Calculated properties

Task: estimate the DFT-PBEsol result for the (11$\bar{2}$0) face of ordered InP$_{0.8}$As$_{0.2}$ [R3m] (8.5-Å-thick slab).
Answer: computed smallest direct gap 1.083 eV

Task: estimate the DFT-PBE result for the (100) face of Au$_2$Cu$_2$InSn [I4mm] (4.0-Å-thick slab).
Answer: work function 4.37 eV

Q: What does PW91 give for the (010) face of ordered In$_{0.5}$Ga$_{0.5}$N [Cm] (8.4-Å-thick slab) (remark: doubtful: it includes the strain energy of another functional's geometry)?
A: The surface energy is 1.41 J/m2.

Q: What does DFT-PBE give for the (100) face of HfTiN [Pmn2$_1$] (4.7-Å-thick slab)?
A: The density of states within about 0.2 eV of the Fermi level is 1.015 states/eV per atom.

Q: What does BLYP give for the (11$\bar{2}$0) face of rhodium trifluoride (RhF$_3$) [R$\bar{3}$c] (9.8-Å-thick slab)?
A: The electron affinity is 6.53 eV.

Task: estimate the DFT (LDA) result for a thin film exposing the (001) face of cobalt monosilicide (CoSi) (approx. thickness 9 Å, Ru instead of the outermost Co).
Answer: density of states within about 0.2 eV of the Fermi level 0.499 states/eV per atom

Q: What does PW91 give for the (010) surface of BaPb [Cmcm] (19.4 Å film)?
A: The work function is 2.07 eV.

Task: estimate the DFT-PBE result for the (10$\bar{1}$0) face of NiPt [R$\bar{3}$m] (5.5-Å-thick slab).
Answer: surface energy 1.88 J/m2